Calculated properties

r2SCAN+D3(BJ) predicts that Sb8SeS11 in Pm has an electron effective mass of 0.47 mₑ.
PBEsol gives the (001) surface plane of PdNiSi2 in P21 (film 13.9 angstroms in thickness) a D(E) averaged from about 0.2 eV below to about 0.2 eV above E_F of 0.400 states/eV per atom.
r²SCAN gives the (010) surface plane of GaAl2P3 in Imm2 (film 5.8 angstroms in thickness) a valence band maximum below the vacuum level of 5.8 eV.
MS2 predicts that a sheet of Cr2I3Br3 (remark: doubtful) has an EA of 4.5 eV.
LDA gives niobium replacing tungsten (Nb(W)) in TaWSe4 in P-6m2 (1-in-4 replacement) (remark: doubtful: it includes the strain energy of another functional's geometry) an energy of substitution of -1.1 eV.
PET-OMAD-S (machine-learned potential) gives InAlGaN3 in Cm a formation energy per atom of -0.7 eV per atom.
r2SCAN+D4 predicts that In2TeSe in R3m has a formation energy per atom of -0.5 eV per atom.
HSE06 predicts that MnIrBr6 in C2/c has a theoretical energy band gap of 0.4 eV.
HSE06@PBE predicts that a sheet of PbO in Pmn21 (2 layers) has a theoretical energy band gap of 2.9 eV. Experimentally, bulk PbO (phase not stated) has a band gap of 2.8 eV.
LDA gives the (110) surface plane of NiFe in P4/nmm (film 7.0 angstroms in thickness) a total magnetic moment per atom of 1.7 μB per atom.
PBEsol gives hafnium replacing niobium (Hf(Nb)) (next to 3 C) in Nb4CN in P21/m (12.5% Hf doping) a D(E) averaged from about 0.4 eV below to about 0.4 eV above E_F of 0.446 states/eV per atom.
PBEsol gives CsRbNa2Be2F8 in P3 an average electronic part of the relative permittivity of 1.885, an orientationally averaged refractive index in the long-wavelength limit of 1.373 and a linear birefringence (e-ray index minus o-ray index) of 0.009.
r²SCAN gives K2CdZnBi2 in P-6m2 a formation energy per atom of -0.4 eV per atom.
LDA gives the (100) surface plane of rutile tin(IV) oxide in P42/mnm (film 7.2 angstroms in thickness) (remark: doubtful: it includes the strain energy of another functional's geometry) a surface energy γ of 1.6 J/m².
PBEsol predicts that CdZnMoWO8 in P2 has a formation energy per atom of -1.9 eV per atom.
LDA predicts that the (001) surface plane of Al4SiO8 in C2/m (film 14.8 angstroms in thickness) has a valence band maximum below the vacuum level of 6.9 eV.